{"compound": "Mo₂BSi", "space_group": "P6₃/mmc", "method": "PBEsol+DMFT", "largest lasting moment of a d shell in the paramagnet [μB]": 0.072, "largest instantaneous moment of a d shell [μB]": 1.698, "mass enhancement of the quasiparticles": 1.083}
{"compound": "1T-VS₂", "system": "uniaxial [112̄0] strain of +2.4%", "method": "PBEsol+DMFT", "largest lasting moment of a d shell in the paramagnet [μB]": 0.497, "largest instantaneous moment of a d shell [μB]": 1.843, "mass enhancement of the quasiparticles": 1.472}
{"compound": "Ba₂V₃O₉", "space_group": "P2₁", "system": "uniaxial [001] strain of +0.75%", "method": "PBEsol+DMFT", "largest lasting moment of a d shell in the paramagnet [μB]": 0.995, "largest instantaneous moment of a d shell [μB]": 1.577}
{"compound": "TiIrSi₂", "space_group": "Pmc2₁", "method": "PBEsol+DMFT", "largest lasting moment of a d shell in the paramagnet [μB]": 0.199, "largest instantaneous moment of a d shell [μB]": 1.641, "mass enhancement of the quasiparticles": 1.140}